- Ag2In2SeS3 in C2: GW (G₀W₀@PBE) theoretical bandgap 1.01 eV